First-principles data

1. unsupported (111) nanosheet comprising 3 cationic layers of orthorhombic Pbcn-Hf0.5Zr0.5O2, orientation given in the axes of a 4.9 × 5.7 × 5.2 Å cell, Hf planes alternating with Zr planes, both faces clean: r²SCAN+rVV10 (remark: not checked against measurements; it may have no barrier to the lower form; only metastable) effective co-ordination number of cation layer 1, counting inwards from the face whose vacuum level is higher 4.9, effective co-ordination number of cation layer 2, counting inwards from the face whose vacuum level is higher 5.8, effective co-ordination number of cation layer 3, counting inwards from the face whose vacuum level is higher 4.8
2. M-phase (P21/c) HfO2 (111) film with 5 layers of metal ions and vacuum on both sides, 1×2 surface cell, no adsorbates: r²SCAN+rVV10 (remark: not checked against measurements) mean effective coordination number CN_eff for cation plane 1 from the top surface and its counterpart from the bottom surface 5.6, mean effective coordination number CN_eff for cation plane 2 from the top surface and its counterpart from the bottom surface 6.7, mean effective coordination number CN_eff for cation plane 3 from the top surface and its counterpart from the bottom surface 6.7
3. a free-standing (0001) film of 6 cation layers cut from layered hexagonal (P63/mmc) GaN, indexed on a 3.3 × 3.3 × 4.7 Å cell, bare: r²SCAN+rVV10 (remark: not checked against measurements) mean effective coordination number CN_eff for cation plane 1 from the top surface and its counterpart from the bottom surface 3.4, mean effective coordination number CN_eff for cation plane 2 from the top surface and its counterpart from the bottom surface 3.5, mean effective coordination number CN_eff for cation plane 3 from the top surface and its counterpart from the bottom surface 3.5
4. T-phase (P42/nmc) ZrO2 (101) film with 6 layers of metal ions and vacuum on both sides, (a, b, c) = (3.6, 3.6, 5.2) Å for indexing, bare slab in a (1 × 2) simulation cell: r²SCAN+rVV10 (remark: not checked against measurements) mean effective coordination number CN_eff for cation plane 1 from the top surface and its counterpart from the bottom surface 5.6, mean effective coordination number CN_eff for cation plane 2 from the top surface and its counterpart from the bottom surface 6.8, mean effective coordination number CN_eff for cation plane 3 from the top surface and its counterpart from the bottom surface 6.7
5. free-standing rutile (P42/mnm) GeO2(110) slab with 4 cation layers, 2×1 in-plane cell, uptake of 1 H2O per face per 36 Å²: r²SCAN+rVV10 (remark: not checked against measurements) mean effective coordination number CN_eff for cation plane 1 from the top surface and its counterpart from the bottom surface 5.6, mean effective coordination number CN_eff for cation plane 2 from the top surface and its counterpart from the bottom surface 6.0
6. a free-standing (100) film of 6 cation layers cut from brookite (Pbca) TiO2, indexed on a 9.2 × 5.4 × 5.1 Å cell, with 1 NH3 taken up on each face per 28 Å² cell: r²SCAN+rVV10 (remark: not checked against measurements) mean effective coordination number CN_eff for cation plane 1 from the top surface and its counterpart from the bottom surface 4.9, mean effective coordination number CN_eff for cation plane 2 from the top surface and its counterpart from the bottom surface 5.9, mean effective coordination number CN_eff for cation plane 3 from the top surface and its counterpart from the bottom surface 5.8
7. unsupported w-ZnO(0001) film (P6_3mc, 2 cation layers), bare, faces named by its polarization as cut: r²SCAN+rVV10 (remark: not checked against measurements; the film left that phase as it relaxed, and what it became depends on the search) effective coordination number in cation layer 1, counted from the positively polarized surface 3.1, effective coordination number in cation layer 2, counted from the positively polarized surface 3.1
8. a free-standing (10-10) film of 6 cation layers cut from wurtzite (P63mc) AlN, 2×1 cell, with 2 NH3 taken up on each face per 31 Å² cell: r²SCAN+rVV10 (remark: not checked against measurements) mean effective coordination number CN_eff for cation plane 1 from the top surface and its counterpart from the bottom surface 4.0, mean effective coordination number CN_eff for cation plane 2 from the top surface and its counterpart from the bottom surface 4.0, mean effective coordination number CN_eff for cation plane 3 from the top surface and its counterpart from the bottom surface 4.0
9. (100) slab in vacuum with 6 cation layers cleaved from bulk θ-Al2O3 (space group C2/m), indexed using lattice parameters 11.8, 2.9 and 5.6 Å, 2×1 simulation cell, 3 HF per 33 Å² added to each of the two surfaces: r²SCAN+rVV10 (remark: not checked against measurements) mean effective coordination number CN_eff for cation plane 1 from the top surface and its counterpart from the bottom surface 4.6, mean effective coordination number CN_eff for cation plane 2 from the top surface and its counterpart from the bottom surface 4.9, mean effective coordination number CN_eff for cation plane 3 from the top surface and its counterpart from the bottom surface 4.9
10. free-standing fluorite (Fm-3m) CeO2(111) slab with 5 cation layers, H2O adsorbed on both faces, 5 per 51 Å² on each: r²SCAN+rVV10 (remark: not checked against measurements) mean effective coordination number CN_eff for cation plane 1 from the top surface and its counterpart from the bottom surface 7.2, mean effective coordination number CN_eff for cation plane 2 from the top surface and its counterpart from the bottom surface 8.0, mean effective coordination number CN_eff for cation plane 3 from the top surface and its counterpart from the bottom surface 8.0
11. free-standing (01-11) film of 4 cation layers cut from hexagonal (P-3m1) La2O3, Miller indices referred to a 3.9 × 3.9 × 6.1 Å cell, clean surface: r²SCAN+rVV10 (remark: not checked against measurements) mean effective coordination number CN_eff for cation plane 1 from the top surface and its counterpart from the bottom surface 5.0, mean effective coordination number CN_eff for cation plane 2 from the top surface and its counterpart from the bottom surface 5.9